DFT-PBEsol gives CoPtNi [Imm2] a V/N of 12.1 Å3/atom.

DFT-HSE06 predicts that CdCu2Zn2Se5 [R3m] has a V/N of 23.1 Å3/atom.

DFT (LDA) predicts that CuC2P3 [Cmcm] has a V/N of 14.5 Å3/atom.

optPBE-vdW gives HgB2Si8N8 [P-3m1] a V/N of 20.0 Å3/atom.

PET-MAD-S 1.6 (machine-learned potential) predicts that CuPt-ordered Ga0.5Al0.5As has a V/N of 22.9 Å3/atom.

optPBE-vdW gives InSn [P4/mmm] (-2% strain applied along the [100] axis) (remark: doubtful: the k-mesh, or the interpolation on it, may be too coarse) a V/N of 28.3 Å3/atom.

PET-OMat-S (machine-learned potential) gives La2InCuSi2 [P-6m2] a V/N of 23.5 Å3/atom.

DFT-r2SCAN predicts that In4Si3GeO14 [R-3m] has a V/N of 9.8 Å3/atom.